crystal & symmetry & case & theory & result \\
\hline
Ir2 Ru1 Zn9 & P3̄m1, No. 164 & (101̄0) face & r²SCAN & work function 4.44 eV \\
Pb8Ti15TcO39N & Cm & gap: HSE06, wavelength: 589, thickness: 500 & r²SCAN with spin-orbit coupling, by independent particles and with the shift to HSE06's gap, at long wavelengths & long-wave refractive index by independent particles with spin-orbit coupling 2.20; long-wave birefringence by independent particles with spin-orbit coupling 0.127 \\
Ge1 Pd1 Sb1 & P2₁/c, No. 14 & (100) face, sites: 2 & RPA, on RPBE's structures & adsorption energy of H in the RPA 0.15 eV; adsorption energy of CO in the RPA -0.40 eV; adsorption energy of H less that of CO in the RPA 0.56 eV \\
Cs2 Ge3 K2 O15 Si1 Ta2 & P1, No. 1 & - & r²SCAN & volume 16.6 Å³ per atom \\
Al12 Ba1 Cd4 S12 Se9 & Cm, No. 8 & neutral cadmium vacancy & r²SCAN+rVV10 & change of the net moment by a vacancy 0.00 μB \\
KMo2(PO4)3 & P212121 & - & r²SCAN+U & density 3.43 g/cm³; energy above competing phases 14 meV/atom \\
F15 Na1 Ta2 Zn2 & P2/c, No. 13 & - & HSE06 & calculated band gap with spin-orbit coupling 6.57 eV \\
Ag2 Ra1 S4 Si1 & I4̄2m, No. 121 & - & HSE06 & volume 23.9 Å³ per atom \\
Ba3ZnTa2O9 & P-3m1 & - & HSE06 & calculated band gap 5.03 eV \\
O47 Sb32 Te1 & P1, No. 1 & - & r²SCANh & calculated band gap 2.98 eV \\
Ba3 N21 Ti14 & P3, No. 143 & - & r²SCAN & energy of formation -1.60 eV per atom \\
Cd2 Cu3 Ga1 & P4₁32, No. 213 & - & r²SCAN & net moment 0.00 μB per atom \\